DFT results

compound; system; theory; remark; result
O vacancy near the Al2O3/As-terminated In0.5Ga0.5As(001) interface; 1.3 Å into the amorphous Al2O3 from interface 2, the lower As-terminated (001) face of In0.5Ga0.5As against Al2O3, at a site bonded to 3 Al; DFT-HSE06; "one site in one model; one charge is only metastable; includes a wider rearrangement of the stack; not converged with the cell's size; a lower structure may be missing; this method missed its lab check; includes rebonding"; "trap energy ET − Ev in In0.5Ga0.5As band-edge reference, vertical transition +1 → +2 -0.10 eV; lattice relaxation energy following the vertical +1 → +2 transition 1.24 eV; ΔQ = (Σ mi ΔR_i²)^½ between charge states +2 and +1 16.8 amu^½ Å"
As at the Ga site near the interface of pseudomorphic In0.5Ga0.5As on an InP(001) substrate; interface 1, 5.2 Å into In0.5Ga0.5As, 4×As coordination; DFT-HSE06; "one site in one model; this method missed its lab check"; "trap energy ET − Ev in In0.5Ga0.5As band-edge reference, vertical transition +2 → +1 0.37 eV; lattice relaxation energy following the vertical +2 → +1 transition 0.18 eV; trap energy ET − Ev in In0.5Ga0.5As band-edge reference, vertical transition +1 → +2 0.03 eV; lattice relaxation energy following the vertical +1 → +2 transition 0.17 eV; ΔQ = (Σ mi ΔR_i²)^½ between charge states +2 and +1 2.2 amu^½ Å"